Calculated properties

Formula	Symmetry	Case	Theory	Remark	Result
a bilayer of α-In2Se3-type In2Te3 (fourfold side up) on α-In2Se3-type In2Te3 (fourfold side down) in AbBcA AcBbA stacking	-	sites lettered from the bottom, anions in capitals	optB86b-vdW	not checked against measurements; a layer's own planes slip at some shifts, so it may keep its form only by symmetry; a layer's own planes begin to slip between the stable stackings; sensitive to the choice of valence shells	ΔE vs. AbBcA BaCcB stacking 149.96 meV per unit cell
scission of surface-bound CHOH into surface-bound CH and OH on the Hf/N termination of HfN(100)	-	-	optB88-vdW//rev-vdW-DF2	not checked against measurements	surface reaction energy ΔE, each adsorbate in its own cell -1.50 eV
diamond cubic Si	-	Mn_i–Au_Si pair, charge 0, spin 2, about Cs symmetry, nucleus: Si with 4 Si at 2.32 to 2.43 Å and 1 Mn at 2.50 Å, 2.5 Å from the atom with the most spin	DD-PBE0 on HSE06 geometries	sensitive to the k-mesh	Voronoi atomic spin population ρ 0.078 electrons
Re diffusion along the Σ5 (310)[001] symmetric tilt grain boundary in fcc Rh	-	-	DFT (PBEsol)	the same calculation in r2SCAN missed its lab check	diffusion barrier of the Re_RhV_Rh pair along [001] 1.27 eV; diffusion barrier of the Re_RhV_Rh pair along [1-30] 1.32 eV; barrier to rhenium migration by an interstitial or interstitialcy mechanism along [001] 0.43 eV; barrier to rhenium migration by an interstitial or interstitialcy mechanism along [1-30] 0.77 eV
MgO	Fm-3m	Al on Mg's site next to N on O's site, charge 0, atom: Al with 1 N at 1.90 Å and 5 O at 2.02 to 2.06 Å, part of the defect	r²SCAN ΔSCF	such values missed their lab check, which had only other elements	Al 2p core-level shift with respect to Al_Mg in the +1 charge state -0.98 eV; initial-state term of ΔE_B(Al 2p) (reference: Al on the Mg site, defect charge +1) -0.86 eV; final-state contribution to the Al 2p core-level shift relative to Al on the Mg site in charge state +1 -0.12 eV
SiHI2 adsorbed on Si-terminated MnP-structured RhSi(011) (b < a < c) precovered with 8.2 I nm⁻²	-	supercell area of 1.58 nm²	optB88-vdW//rev-vdW-DF2	the same calculation in rev-vdW-DF2 missed its lab check on clean surfaces; the layer rearranges into a higher form than its reference, and a lower one may exist; an adsorbed state may be short-lived	change in adsorption energy relative to the clean surface (positive = weaker binding) 2.71 eV
orthorhombic Sb2Se3	Pnma	Ti_Sb defect, Wyckoff position 4c, coordinated by 5 Se at an average distance of 2.84 Å	r²SCAN+rVV10 with HSE06 band edges	a lower state may be missing; less sure for a partly filled d or f shell; this method missed its lab check	(0/+1) CTL above the VBM 1.16 eV; (0/+1) CTL below the CBM 0.25 eV
beta-Si3N4	P6_3/m	Ti_Si–C_Si pair, charge -3, spin 1/2, about C1 symmetry, nucleus: N with 1 C at 1.43 Å, 1 Si at 1.70 Å and 1 Ti at 1.91 Å, 1.91 Å from the atom with the most spin	HSE06 hybrid DFT	-	¹⁴N HFC principal value A_ii (lowest in magnitude) -4.46 MHz; ¹⁴N principal hyperfine coupling constant (middle by magnitude) -5.42 MHz; largest-magnitude principal component of the nitrogen-14 hyperfine interaction -6.99 MHz; core-polarization contribution to the ¹⁴N isotropic hyperfine coupling constant 1.31 MHz
m-ZrO2(010) with TiN(001) top and bottom electrodes and 5.5 additional O atoms per nm²	-	Ti atom (bonded to 5 N at 2.04 to 2.33 Å, 1 O at 2.12 Å and 1 Cl at 2.48 Å; bonded to the added Cl; in the electrode's outer plane) at interstitial Cl (2.3 Å into the monoclinic ZrO2(010) from the electrode's outer plane) in a stack	LAK ΔSCF on r²SCAN geometries	atoms' shifts narrowly missed their lab check; one small model of the interface	Ti 2p CLS vs. the same atom with the defect absent -0.02 eV
reaction MoCp2Cl2* → MoCpCl2* + (Cp)* on Mo(110) precovered with 9.1 CO per nm²	-	supercell area of 1.75 nm²	harmonic transition-state theory on RPBE//rev-vdW-DF2	an adsorbed state may be short-lived; the barrier may be far too high, as the path may not begin at the reactant's lowest pose; no saddle, and the path may rise further; may be too fast, as any rise to the separated fragments isn't counted; the reactant is unbound in this method, so this means little	base-10 logarithm of the forward reaction rate constant in s⁻¹ at 200 °C 7.4; base-10 logarithm of the forward reaction rate constant in s⁻¹ at 300 °C 8.6; base-10 logarithm of the forward reaction rate constant in s⁻¹ at 400 °C 9.5
the gas-phase dissociative ionization e⁻ + Zr(SiH3)(NMe2)3 → Zr(NMe2)3 + SiH3⁺ + 2 e⁻	-	-	PBE0-D3(BJ)//ωB97X-D3(BJ)	not checked against measurements	reaction threshold energy from thermochemistry at 0 K 11.05 eV
gas-phase dissociation TeCl(NHtBu)⁻ → TeCl⁻ + NHtBu	-	-	ωB97M-V//ωB97X-D3(BJ)	not checked against measurements	ΔE_diss(0 K) 1.39 eV